[DFT (LDA)] zirconium titanium tantalum silicide (ZrTi2TaSi8) (space group Pmm2), antimony-for-silicon substitution (SbSi) (site 4 of 8), with 3.12% antimony: average DOS within approximately ±0.4 eV of the Fermi level = 0.389 states/eV per atom
[DFT-PBE] hafnium tantalum nitride (HfTa5N6) (space group C2/m): calculated band gap = 0.00 eV
[DFT-HSE06] potassium scandium bromide (KScBr4) (space group Cmmm), (010) face, 10.6 Å thin film: conduction band minimum below the vacuum level = 3.74 eV
[DFT-r2SCAN] Ta3Nb5 (space group Pmmm): D_calc = 11.60 g/cm³, mean nearest-neighbour distance = 2.847 Å, length of lattice vector a = 3.306 Å, b-axis lattice constant = 4.666 Å, c = 9.351 Å, mean separation ⟨d⟩ between niobium and its 8 closest neighbors = 2.860 Å